DFT results

PBEsol+D3(BJ) gives the (110) surface of In3Se2S2 in C2/m (14.8 Å film) (remark: doubtful: it includes the strain energy of another functional's geometry) a surface energy of 0.74 J/m².
DFT-PBEsol predicts that a (10-11)-oriented surface of InGeBr3 in R-3 (12.2 Å film) has a surface energy of 0.11 J/m².
PET-OMat-S (machine-learned potential) predicts that the (100) surface of ZnAl in P4/nmm (12.7 Å film) has a surface energy of 0.86 J/m².
vdW-DF3-opt2 gives the (11-20) surface of LiBaP in P63/mmc (4.5 Å film) (remark: doubtful: it includes the strain energy of another functional's geometry) a surface energy of 0.66 J/m².
r2SCAN+D3(BJ) gives a (10-10)-oriented surface of RhPdAs in P-62m (22.3 Å film) a surface energy of 1.93 J/m².
DFT-PBEsol gives a (001)-oriented surface of IrB2 in Pmmn (8.0 Å film) a surface energy of 2.70 J/m².
PET-OMAD-S (machine-learned potential) predicts that the (001) surface of Sc2SiSe in Cmcm (7.4 Å film) has a surface energy of 1.30 J/m².
DFT-r2SCAN predicts that a (010)-oriented surface of Cs4IrO4 in C2/m (13.3 Å film) has a surface energy of 0.48 J/m².
LDA (VWN) gives the (101) surface of Rb2PoCl6 in I4/m (17.9 Å film) (remark: doubtful: it includes the strain energy of another functional's geometry) a surface energy of 0.06 J/m².
DFT-PBEsol gives the (010) surface of MnFe3Co2 in Cmmm (17.9 Å film) a surface energy of 2.79 J/m².
PET-OMat-S (machine-learned potential) predicts that a (100)-oriented surface of Nb8Ni in I4/mmm (9.6 Å film) has a surface energy of 2.45 J/m².
DFT (LDA) predicts that the (001) surface of TaIrSi in Pnma (14.5 Å film) (remark: doubtful: it includes the strain energy of another functional's geometry) has a surface energy of 3.28 J/m².
DFT-HSE06 gives the (010) surface of Co6Ni3Cu in Amm2 (12.3 Å film) (remark: doubtful: it includes the strain energy of another functional's geometry) a surface energy of 1.85 J/m².
DFT-r2SCAN gives a (101)-oriented surface of scheelite-type SrWO4 (9.8 Å film) a surface energy of 0.66 J/m².
DFT (LDA) gives a (10-10)-oriented surface of WTi2O6 in P-31m (17.2 Å film) (remark: doubtful: it includes the strain energy of another functional's geometry) a surface energy of 1.79 J/m².
PET-OMAD-S (machine-learned potential) gives a (010)-oriented surface of ordered Zr0.5Ti0.5N in C2/m (4.7 Å film) a surface energy of 2.93 J/m².